Computed values

* interstitial H near the interface of SiO2 on relaxed Si0.25Ge0.75(001), 8.6 Å into the Si0.25Ge0.75 from interface 1, bonded to 1 Ge + 1 Si at charge +1, bonded to 1 Si at charge -1, Fermi level at the VBM of Si0.25Ge0.75, against H2 molecules: hybrid DFT (HSE06) (remark: one site in one model; not checked against measurements) formation energy (q = +1) 1.14 eV, formation energy (q = 0) 1.75 eV, formation energy (q = -1) 1.80 eV
* H at an interstitial site near the interface between (001)-oriented silicon and its SiO2 overlayer in model 3, interface 1, depth 1.3 Å (a-SiO2), coordinated by 1 Si at charge +1 and by 1 Si at charge -1, EF = Si VBM, H2 reference molecules: hybrid DFT (HSE06) (remark: one site in one model; its rebonding leaves an atom further out short of a bond; not checked against measurements) formation energy (q = -1) 2.16 eV
* interstitial H near the interface of nitrided SiO2 on 4H-SiC(11-20), 1.4 Å into the amorphous SiO2 from interface 1, bonded to 1 N at charge +1, bonded to 1 Si at charge -1, Fermi level at the VBM of 4H-SiC, against H2 molecules: HISS (remark: one site in one model; not checked against measurements) formation energy (q = -1) 4.24 eV
* atomic H adsorbed on Mo(321) precovered with 2.7 CH2CHCH2 per nm², 1.11 nm² cell: RPBE//rev-vdW-DF2 (remark: the same calculation in rev-vdW-DF2 missed its lab check on clean surfaces) reaction energy of formation from gaseous H2 -0.57 eV, ΔΔE_ads vs. clean surface (positive = weaker binding) 0.11 eV
* Si vacancy near the interface of a HfO2/SiO2 stack on Si(110), depth 2.8 Å into Si measured from interface 1, the upper Si(110) face facing SiO2, site bonded to 4 Si, Fermi energy at the Si VBM, μ_Si referenced to Si: hybrid DFT (HSE06) (remark: one site in one model; not checked against measurements) formation energy (q = 0) 2.35 eV, formation energy (q = -1) 3.78 eV, formation energy (q = -2) 4.95 eV
* interstitial-type O defect near the boundary of non-crystalline Al2O3 on non-crystalline InGa3Zn2O8, 5.8 Å into the amorphous InGa3Zn2O8 from interface 1, bonded to 1 O at charge +2, bonded to 1 Ga + 2 In + 1 Zn at charge -2, Fermi level at the VBM of amorphous InGa3Zn2O8, against O2 molecules: HISS (remark: one site in one model; the defect moves or rebonds away from this site; its depth differs with its charge; not checked against measurements) formation energy (q = -1) 3.61 eV, formation energy (q = -2) 5.17 eV
* O vacancy in amorphous In2O3 (in cells of 150 atoms), averaged over sites, Fermi level at EC, chemical potential from ½O2: HSE06 (relaxed in HSE06) (remark: a learned potential made the glass; not checked against measurements; some of its traps are shallow in r2SCAN, and may ionise in a larger cell) defect formation energy, q = 0 3.11 eV
* NiCl adsorbed on the Si-terminated NiSi2(111) surface pre-covered by 15.6 Ni nm⁻², slab cell with a surface area of 1.15 nm²: optB88-vdW//rev-vdW-DF2 (remark: the same calculation in rev-vdW-DF2 missed its lab check on clean surfaces) formation energy E_f with respect to solid nickel and gaseous HCl and H2 -0.96 eV, ΔΔE_ads vs. clean surface (positive = weaker binding) 0.40 eV
* C(CH3)(NCH3)N(CH3)Si ring adsorbed on Ni(111): RPBE//rev-vdW-DF2 (remark: the same calculation in rev-vdW-DF2 missed its lab check; a bond is so stretched that an adsorbate may be little more than its pieces; some starts fell apart, so it may be short-lived) energy of formation from CH4(g), NH3(g), SiH4(g) and H2(g) 5.46 eV
* Ga at the As site near the cation-terminated In0.5Ga0.5As(001) interface with Al2O3 on top, 0.7 Å into the In0.5Ga0.5As from interface 2, the lower cation-terminated (001) face of In0.5Ga0.5As against Al2O3, at a site bonded to 2 Ga + 2 In, Fermi level at the VBM of In0.5Ga0.5As, against α-Ga and grey As: HISS (remark: one site in one model; includes a wider rearrangement of the stack; not converged with the cell's size; a hybrid's energy for a metal is a doubtful reference; not checked against measurements) formation energy (q = 0) 1.49 eV
* CH3N(CH2)CH3 adsorbate on Ni2Al3(10-11), Al-terminated: rev-vdW-DF2 (remark: this method missed its lab check) formation energy relative to CH4(g), NH3(g) and H2(g) 1.37 eV
* a-In-Ga-Zn-O (In:Ga:Zn = 1:1:2) containing an F_i defect, site where it relaxes to a fluoride ion in the -1 charge state, F coordinated to Zn (2.01 Å) and In (2.15 Å), Fermi level at the CBM, relative to ½F2: DFT (r2SCAN) (remark: a learned potential made the glass; not checked against measurements; one site in one model; includes a lasting rearrangement of the glass) defect formation energy, q = -1 -3.55 eV